In2Al2PAs3 (Cmm2), +3% biaxial strain in the (001) plane by hybrid DFT (HSE06) → longest distance from In to its first shell of neighbours 2.634 Å, strain normal to the (001) plane -3.171 %
Bi2Ge3Te6 (R3m) by rVV10 → density of states within about 0.4 eV of the Fermi level 0.244 states/eV per atom